DFT results

| formula | symmetry | case | functional | remark | result |
|---|---|---|---|---|---|
| CI3F3Sn | C2/m, no. 12 | - | HSEsol | - | theoretical minimum direct band gap 2.769 eV |
| MoMnGaC (molybdenum manganese gallium carbide) | P-3m1, no. 164 | - | HSE06 | doubtful | average volume per atom 13 Å^3/atom |
| KNaTa2O6 (potassium sodium tantalum oxide) | Amm2, no. 38 | +1.5% biaxial strain parallel to (001) | HSE06@PBE | - | theoretical minimum direct band gap 4.138 eV |
| CoPtNi6Si8 (cobalt platinum nickel silicide) | Pm, no. 6 | -1% biaxial strain parallel to (001) | GFN1-xTB (tight binding) | doubtful: it relaxed to a cell whose proportions differ from the given one's by over 8% | strain energy 0.470 meV atom⁻¹; direction-averaged in-plane stress σ_ip (positive for tension) -0.924 GPa |